Compound, Space group, Theory, Result
YSc₂Ga₄, #139, r²SCAN, formation energy per atom -0.7 eV/atom
FrCrF₄, #189, r2SCAN+U, ΔE_hull 0.0 meV/atom; crystallographic density D_x 5.41 g cm⁻³; spin-orbit-corrected formation energy per atom -3.088 eV/atom
Cs₂AuBr, #123, HSE06, theoretical E_g 2.7 eV
Hg(NH₂)Cl, #51, r2SCAN+rVV10, bulk/shear modulus ratio 3.67; P-wave velocity V_P 3.03 km/s; shear wave velocity 1.35 km/s; average speed of sound 1.53 km/s; Debye temperature 185 K; minimum lattice thermal conductivity κ_min 0.53 W/(m K)
Mg3AgAu5, P63/mcm, r²SCAN, PDOS(E_F) of silver 4d orbitals per eV per atom of Ag 0.043; PDOS(E_F) of gold 5d orbitals per eV per atom of Au 0.061
K₂BePo₂, #72, r2SCAN+rVV10, V/N 35 Å3/atom
La₂Rh₃IrGe₄, #115, r²SCAN, 5d orbital population per La atom (occupied states) 2.1; occupied La 5d band centre relative to E_F -2.91 eV; 4f orbital population per La atom (occupied states) 0.2; occupied La 4f band centre relative to E_F -2.17 eV; 4d orbital population per Rh atom (occupied states) 8.3; occupied Rh 4d band centre relative to E_F -3.12 eV
Ti₂V₂O₇, #1, r2SCAN+U shifted to the HSE06 gap, RI (long-wavelength limit) 2.44; high-frequency dielectric constant ε_∞ 5.97; index of refraction at 589 nm 3.14; zero-frequency electronic birefringence Δn(0) 0.896; birefringence (λ = 589 nm) 2.150; direct absorption onset at α = 1 μm⁻¹ 2.24 eV